Calculations on the gas-phase dissociative electron attachment e⁻ + Mn(NH2)(CO)3 → Mn(CO)3⁻ + NH2 with B2GP-PLYP-D3(BJ)//ωB97X-D3(BJ) (remark: not checked against measurements; the double hybrid and the other functionals disagree; a ground state's spin is unsure) yield a thermochemical threshold at 0 K of 3.64 eV.

With r2SCAN meta-GGA, we obtain for Au segregant at the Σ3 (111)[1-10] STGB in bcc Mo (one solute atom per 0.69 nm²) (remark: only its sign was checked against measurements) a solute-induced change in the work of separation per solute atom in the Rice-Wang model, solute staying where cleavage leaves it (negative = embrittling) of -0.39 eV and a solute-induced change in work of separation, without solute migration to a more stable surface site of -0.09 J/m2.

With HSE06 on r2SCAN geometries, we obtain for a Ga atom (bonded to 4 O; to 5 O without the defect; 2.38 Å from the defect) at an O vacancy (charge +2; the missing O was bonded to 1 In, 2 Ga and 1 Zn; nearest metals In at 2.1 Å, Zn at 2.3 Å, Ga at 2.4 Å, Ga at 2.4 Å and In at 2.8 Å) in amorphous In-Ga-Zn oxide (In:Ga:Zn = 1:3:2) (remark: such values missed their lab check; a learned potential made the glass) a ⁷¹Ga C_Q of 18.4 MHz.

Calculations on an O atom (bonded to 2 Ga and 1 Zn at 1.84 to 1.98 Å) in amorphous Ga-Zn oxide (Ga:Zn = 2:1) (defect-free, quenched sample 7) with r2SCAN with semicore states (remark: such values missed their lab check; a learned potential made the glass) yield a NQCC C_Q for ¹⁷O of 4.25 MHz.

With PBEsol ΔSCF on r2SCAN+rVV10 geometries, we obtain for a C atom (bonded to H, 2 C and Co; one of 5 alike) of intact adsorbed CoCp(CO)2 on MgO(100) (clean surface) (coverage 0.71 per nm²) (remark: its lab check passed, but had no case like this; less sure, as electrons probably drifted into a level that the hole pulls down) an E$_B$(C 1s) (adsorbate-free surface E$_{vac}$ = 0, calibrated to one experimental line) of 290.58 eV.

With r2SCAN+rVV10, we obtain for a vacant O site near the amorphous Al$_2$O$_3$/monolayer WSe$_2$ interface (2.1 Å into the amorphous Al2O3 from interface 2, at a site bonded to 3 Al) (remark: one site in one model; one charge is only metastable; not converged with the cell's size; a lower structure may be missing; the same calculation in HSE06 missed its lab check) a thermodynamic charge transition level ε(+2/0) relative to the valence band maximum of monolayer WSe$_2$ of -0.17 eV.

Calculations on the reaction 1/2 Cl2(g) → Cl(surface) on initially bare 4H-SiC(11-20), after adsorbing 14.9 Cl per nm² (1.07 nm² cell) with HSE06//r2SCAN+rVV10 (remark: r2SCAN+rVV10 missed its lab check on metals; a rebuilt layer, which a real surface needn't reach) yield a mean ΔE$_{rxn}$ from zero up to this coverage of -1.69 eV and a mean differential reaction energy over the coverage step from 11.2 per nm² to this coverage of -1.37 eV.

Calculations on the gas-phase dissociation Sc(NHMe)3 → Sc(NHMe)2 + NHMe with ωB97M-V//ωB97X-D3(BJ) (remark: not checked against measurements) yield a bond dissociation energy at 0 K of 4.01 eV.

With transition-state theory on r2SCAN+rVV10, we obtain for the reaction AsH3(g) + Cl* → AsH2* + HCl(g) (exchange with a surface group; the two bonds swap partners) at a surface Ge atom on chlorine-covered germanium (110) surface (1.36 nm² cell) (remark: not checked against measurements; includes the strain of a crowded layer) a log10(rate/s⁻¹) per free site from the gas at 1 Torr, 300 °C of -15.0, a log10(rate/s⁻¹) per free site from the gas at 1 Torr, 400 °C of -12.4, a log10(rate/s⁻¹) per free site from the gas at 1 Torr, 500 °C of -10.5, a log10[k(300 °C)/s⁻¹], starting from the adsorbed state of -7.3 and a log10[k(400 °C)/s⁻¹], starting from the adsorbed state of -4.7.

With ωB97M-V//ωB97X-D3(BJ), we obtain for the gas-phase dissociation LaCl2(OEt)⁺ → LaCl2⁺ + OEt (remark: not checked against measurements; a structure keeps a stray imaginary mode) a ΔE$_{diss}$(0 K) of 1.68 eV.

With r2SCAN+rVV10//rev-vdW-DF2, we obtain for fluorine transfer from adsorbed SiF$_2$ to the Si-terminated HfSi(210) surface (b < c < a setting) to form adsorbed SiF (remark: not checked against measurements) a ΔE of reaction with adsorbates at infinite separation of 0.12 eV.

With LAK on r2SCAN geometries, we obtain for an O atom (bonded to 3 In and 1 Zn; to 4 In without the defect; 2.90 Å from the defect) at an O vacancy holding one H (charge -1; as H on metal; the missing O was bonded to 4 In; nearest metals In at 2.0 Å, In at 2.4 Å, Zn at 2.6 Å, In at 2.8 Å and In at 2.8 Å) in amorphous In-Ga-Zn oxide (In:Ga:Zn = 10:1:1) (remark: such values missed their lab check; a learned potential made the glass; it may ionize in a larger cell; metals trap two of the electrons, and in HSE06 such forms are almost never as stable as charge +1; includes a lasting rearrangement of the glass) a NQCC C_Q for ¹⁷O of 2.45 MHz.

Calculations on an adsorbed Al monomer at a type-B step (triangular microfacet) on Pt(111) with transition-state theory on RPBE with PBEsol's prefactor (remark: the same calculation in r2SCAN+rVV10 missed its lab check on barriers) yield a k$_{terrace}$ per path for hopping (T = 25 °C) of 2.7e+08 s⁻¹, a k$_{terrace}$ per path for hopping (T = 100 °C) of 1.9e+09 s⁻¹, a k$_{terrace}$ per path for hopping (T = 250 °C) of 1.7e+10 s⁻¹ and a k$_{terrace}$ per path for hopping (T = 400 °C) of 6e+10 s⁻¹.

Calculations on the reaction Si$_2$H$_6$* → SiH$_3$SiH$_2$* + H* on Si-terminated CoSi$_2$(111) precovered with 2.7 (Cp) per nm² (1.49 nm² cell) with harmonic transition-state theory on r2SCAN+rVV10//rev-vdW-DF2 (remark: the same calculation in rev-vdW-DF2 missed its lab check on clean surfaces' barriers; the layer rearranges into a higher form than its reference, and a lower one may exist; the barrier may be far too high, as the path may not begin at the reactant's lowest pose; the search may have missed a lower arrangement of the layer; DFT didn't follow the whole path) yield a log10 of the backward rate constant in site⁻¹ s⁻¹ at 300 °C and unit coverages of -0.8.

Calculations on an adatom of Pt on free-standing monolayer 1T-SnSe2 with HSE06 hybrid DFT yield a stable charge state at midgap Fermi level of 0.00 e, a most positive thermodynamically stable charge of 2 e and a most negative stable charge state of 0.00 e.

Calculations on vacancy-mediated migration of silicon in MoP (P-6m2) (on P's site, paired with a vacancy of P, rich limits set by the pure elements or spontaneous vacancies, ignoring other compounds) with RPBE on r2SCAN geometries (remark: the same calculation in r2SCAN missed its lab check; diffusion in real samples may be far faster) yield an E$_a$ for diffusion, equilibrium c$_v$, Mo-rich of 3.38 eV and an E$_a$ for diffusion, equilibrium c$_v$, P-rich of 4.64 eV.

Calculations on the reaction Nb-O + H2 → Nb-H + H-O of one molecule with one Nb-O bond in amorphous Nb2O5 (mean over 3 typical bonds) with r2SCAN+rVV10 (remark: barely checked against measurements; a learned potential made the glass; probably about 0.2 eV too low, to judge by coupled cluster on molecules; the search is unsure in glasses with a metal; reducing the cations instead may be far more favourable; at some sites the attacked bond doesn't fully break; at some sites a higher saddle may lie on the way) yield a barrier height ΔE‡ relative to the infinitely separated molecule and glass of 1.73 eV.

Calculations on an As$_{\mathrm{N}}$-Be$_{\mathrm{Ga}}$ pair in GaN (charge +1, atom: As with 1 Be at 2.21 Å, 1 N at 2.22 Å and 3 Ga at 2.30 to 2.50 Å, part of the defect) with PBEsol ΔSCF on r2SCAN geometries (remark: such values missed their lab check; less sure, as charge may have moved towards the hole) yield an As 3d BE shift referenced to the arsenic-on-gallium defect with charge +2 of -3.33 eV.

Calculations on a surface Hf atom (bonded to 6 O, and to O of the adsorbate; 1.8 Å below the adsorbate-free surface's top heavy atom) beside the adsorbed product of the step O-SiH2(NEt2)* + H2O → O-SiH2(OH)* + HNEt2 (earlier: SiH2(NEt2)2 binds at O-H and loses NEt2 as HNEt2) on hydroxylated (-111) face of monoclinic-phase HfO$_2$ bearing 2.3 terminal and 2.3 bridging OH groups per square nanometer (coverage 0.76 per nm²) with HSE06 ΔSCF on r2SCAN+rVV10 geometries (remark: its lab check passed, but had no case like this; the product may have lower forms; less sure for a transition metal in a compound) yield a Hf 4f7/2 core-level shift with respect to the substrate line of 0.15 eV.

With HSE06 hybrid DFT, we obtain for As$_{\mathrm{O}}$ in cubic In$_2$O$_3$ (net spin 1 μB at charge +4 and 0 μB at charge +3) (remark: it has rearranged away from the named sites; one charge is never the lowest (negative U)) a mass-weighted structural difference ΔQ = (Σ m$_i$ ΔR_i²)^½ between charge states +4 and +3 of 4.83 amu^½ Å and a largest single-atom relaxation between charge states +4 and +3 of 0.33 Å.

With harmonic transition-state theory on rev-vdW-DF2, we obtain for the reaction COOH* → CO* + OH* on Al/Cu-terminated θ-CuAl2(101) (remark: this method missed its lab check on barriers; the saddle is mainly another motion than the bond's breaking) a log10(k$_1$/s⁻¹), forward step, T = 200 °C of 6.3, a log10(k$_1$/s⁻¹), forward step, T = 300 °C of 7.6, a log10(k$_1$/s⁻¹), forward step, T = 400 °C of 8.4 and a log10 of the backward rate constant in site⁻¹ s⁻¹ at 300 °C and unit coverages of 2.6.

Calculations on the reaction Rh(MeCp)* → Rh* + (MeCp)* on Rh(100) with harmonic transition-state theory on RPBE//rev-vdW-DF2 yield a log10 of the backward rate constant in site⁻¹ s⁻¹ at 300 °C and unit coverages of 8.5.

Calculations on an In atom (bonded to 6 O; 3.65 Å from the defect) at an O vacancy with one H 3.4 Å away (charge -1; as H on metal; the missing O was bonded to 3 In and 1 Zn; the metals nearest to the vacant site are Ga at 1.6 Å, In at 1.7 Å, In at 2.4 Å, Zn at 3.0 Å and In at 3.6 Å) in non-crystalline In–Ga–Zn oxide with [In]:[Ga]:[Zn] = 2:1:1 with HSE06 on r2SCAN geometries (remark: such values missed their lab check, which had only other elements; a learned potential made the glass; metals trap two of the electrons, and in HSE06 such forms are almost never as stable as charge +1) yield a ¹¹⁵In C_Q of -132 MHz.

With r2SCAN meta-GGA, we obtain for vacancy-mediated migration of vanadium in NbAl$_3$ (I4/mmm) (on Al's site, paired with a vacancy of Al) (remark: not checked against measurements) a binding energy of the solute–vacancy pair (positive values mean binding) of 0.29 eV.

With HSE06 hybrid DFT, we obtain for a Ga vacancy near the Al$_2$SiO$_5$/GaN(0001) interface (1.5 Å into the GaN from interface 2, the N face, (000-1), of GaN against Al2SiO5, at a site bonded to 4 N) (remark: one site in one model; the defect moves or rebonds away from this site; this method missed its lab check) an isotropic 14N hyperfine parameter at the most spin-polarized atom in charge state +4 of 37.0 MHz.

With rev-vdW-DF2//r2SCAN+rVV10, we obtain for the etch step *GaF2 + HF(g) → *GaF2-F + H (on 1 As), where F is shared with Ga (HF splitting its H-F bond; once the site has reacted with 2 HF) on bare GaAs(110) (1.35 nm² cell) (remark: not checked against measurements; a barrierless path may exist; the molecule first splits at other atoms) a ΔE‡ from an intermediate of 0.45 eV, a transition-state energy minus the sum of the isolated reactant energies of -0.43 eV and a reverse barrier from an intermediate of 0.47 eV.

Calculations on a C$_{\mathrm{O}}$-La$_{\mathrm{Zr}}$ pair in ordered Hf$_{0.5}$Zr$_{0.5}$O$_2$ (Pc) (polar orthorhombic phase, Hf and Zr in alternate (001) planes, charge +1, on the O site with 2 Hf at 2.13 to 2.25 Å and 2 Zr at 2.13 to 2.26 Å, atom: Hf with 6 O at 2.04 to 2.18 Å and 1 C at 2.38 Å, 2.4 Å from the defect) with PBEsol ΔSCF on r2SCAN geometries (remark: such values missed their lab check, which had only other elements; the frozen core may make Hf's shifts 10 to 20% too large) yield an E$_B$(Hf 4f) − E$_B$(Hf 4f, perfect crystal) of -0.33 eV.

With G0W0@r2SCAN + r2SCAN+rVV10 relaxation energies, we obtain for Ni$_{\mathrm{i}}$ in stibnite Sb$_2$S$_3$ (remark: a lower state may be missing; less sure for a partly filled d or f shell; not converged with the cell's size; not checked against measurements) a charge-state transition level (+/0) referenced to the VBM of 1.05 eV.

Calculations on Dy-site Ru in cubic dysprosia (Wyckoff 8a site, 6-fold coordinated by O, mean neighbour distance 2.28 Å) with r2SCAN meta-GGA yield a shortest Ru–O bond length, q = +3 of 1.96 Å, a Ru off-site displacement, q = +3 of 0.00 Å, a shortest Ru–O bond length, q = -1 of 2.25 Å, a Ru off-site displacement, q = -1 of 0.00 Å, a shortest Ru–O bond length, q = -3 of 2.16 Å and a Ru off-site displacement, q = -3 of 1.13 Å.

With HSE06 hybrid DFT, we obtain for interstitial H near the interface of amorphous Al2O3 on bixbyite In2O3(001) (2.3 Å into the bixbyite In2O3 from interface 1, bonded to 1 O at charge +1, bonded to 2 In at charge -1) (remark: one site in one model) a M$_{tot}$ (spin) for charge state 0 of 1 μ_B, an IAO partial charge on H (charge state 0) of 0.06 e and a largest local magnetic moment by Hirshfeld analysis, on H, charge state 0 of 0.46 μ_B.

With rev-vdW-DF2, we obtain for the reaction Al(CH3CH(CH2)CH3)2(dmap)* → Al(CH3CH(CH2)CH3)(dmap)* + CH3CH(CH2)CH3* on Al-terminated NiAl(100) (dmap: 1-dimethylamino-2-propoxide) (remark: this method missed its lab check) an activation energy (E$_a$) relative to the adsorbed reactant state of 0.41 eV and an apparent activation energy relative to the gas-phase reactant of -2.20 eV.

Calculations on C migration by the interstitial mechanism in Ti5Si3 (P63/mcm) with r2SCAN+rVV10 on rescaled r2SCAN geometries (remark: not checked against measurements; a lower path may have been missed) yield a [001] migration barrier ΔE$_{mig}$ without zero-point vibrational energy (ZPVE) of 3.57 eV and an E$_m$ along [001] (incl. r2SCAN ZPE) of 3.54 eV.